formula; system; method; remark; result
reaction Ni(acac)2* → Ni(acac)* + acac* on Al/Ni-terminated NiAl(110) precovered with 1.2 acac per nm²; 1.64 nm² cell, acac: acetylacetonate; r2SCAN+rVV10//rev-vdW-DF2; "the same calculation in rev-vdW-DF2 missed its lab check on clean surfaces' barriers; the barrier may be far too high, as the path may not begin at the reactant's lowest pose; the path may rise further; only an estimate, as no saddle converged"; "E_a from the adsorbed reactant 0.83 eV; saddle-point energy with respect to the gaseous reactant -1.56 eV"
RuH₂(PF₃)₄* → RuH₂(PF₃)₃* + PF₃* on Al-terminated RuAl(100) with 4.3 C₂H₅ nm⁻² preadsorbed; slab area 1.61 × 10⁻¹⁴ cm² per cell; RPBE//rev-vdW-DF2; "an adsorbed state may be short-lived; only a state on top of the layer, and a chemisorbed one may have been missed; the barrier may be too high, as the path starts above the reactants' lowest state; the reactant is unbound in this method, so this means little"; E_a from the adsorbed reactant 3.57 eV